Computed values

Formula	Symmetry	System	Functional	Remark	CBM depth below vacuum [eV]	observed
HfZrSSe3	Pm	sheet, 1 layer	DFT (LDA)	-	5.42	-
LiNbO3-type magnesium metasilicate (11-20) surface	-	7.3 Å film	DFT-PBEsol	-	3.55	-
zinc-blende SiGe (110) surface	-	13.8 Å film, hydrogen-capped	DFT-PBE	-	3.54	-
Pt2SnS6	C2/m	2D sheet, 2 layers	HSE06@PBE	-	4.57	-
aluminium nitride	-	slab cut parallel to the (110) plane, about 9 Å thick	DFT-PBE	-	3.48	-
MoW2TeS3Se2	-	2D sheet	revTPSS	doubtful	3.42	-
CdZn2SSe2	Cm	(010) surface, 8.1 Å film	DFT-PBE	-	4.04	-
Zn3MgS2Se2 (11-20) surface	P3m1	9.8 Å film	DFT-PBEsol	-	3.60	-
MnZnSe2	P3m1	(11-20) surface, 4.0 Å film	DFT (LDA)	-	4.29	-
In2NP (11-20) surface	P3m1	5.7 Å film	DFT (LDA)	-	4.90	-
silicon(IV) oxide (100) surface	Pna21	10.2 Å film	DFT (LDA)	-	4.95	SiO2 (amorphous): electron affinity 0.9 eV (298 K)
rock-salt SrS	Fm-3m	(110) surface, 8.5 Å film	DFT-r2SCAN	-	1.59	-
Ga2NAs (11-20) surface	R3m	5.5 Å film	PBE+D3	-	4.58	-
tetragonal GeS2	I-42d	(110) surface, 11.8 Å film	HSE06@PBE	-	4.24	-
Li2TeO3	C2/c	sheet, 1 layer	HSE06@PBE	-	1.19	-
diindium trioxide (001) surface	C2/m	13.2 Å film	vdW-DF2	-	6.08	In2O3 (Ia-3): electron affinity 4.5 eV
ScLuO3	C2/m	(001) surface, 5.9 Å film	DFT-PBE	-	2.23	-
Ga2TeSe	R3m	sheet, 2 layers	PBEsol+D3(BJ)+SOC	doubtful	4.56	-
Ga3PAsSb (11-20) surface	P3m1	6.1 Å film	DFT-PBEsol	-	4.85	-
indium pyrosilicate (110) surface	C2/m	5.1 Å film	PBE+D3(BJ)	-	5.51	-
HfSiO4	Cmmm	(010) surface, 12.9 Å film	DFT (LDA)	-	6.05	-
TlAuI4	P21/c	2D sheet, 1 layer	DFT-PBE	-	5.24	-
Zn2PBr	P3m1	2D sheet, 3 layers	PBEsol+D3(BJ)	-	4.09	-
orthorhombic magnesium silicon nitride (100) surface	Pna21	10.6 Å film	DFT-PBE	-	2.34	-
CuLiCl2 (11-20) surface	P3m1	3.9 Å film	DFT-PBE	-	2.62	-
O1-nickel(IV) oxide	-	2D sheet, 2 layers	HSE03	-	7.01	-
diantimony tritelluride	R-3m	2D sheet, 2 layers	r²SCAN+rVV10	-	4.22	-
In2SeS	R3m	2D sheet, 4 layers	PBE+D3	doubtful	5.23	-
MoWS4	Pmma	2D sheet, 1 layer	DFT-PBE	-	4.03	-
AlAs	-	(110) film, about 14 Å thick	PBE0@PBE	-	3.99	-
NaCl-type barium monoselenide (001) surface	-	13.3 Å film	DFT-r2SCAN	-	2.07	BaSe (cubic, Fm-3m): electron affinity 0.95 eV (298 K)
Hg3CdMgS5 (100) surface	Imm2	4.1 Å film	DFT-r2SCAN	-	4.11	-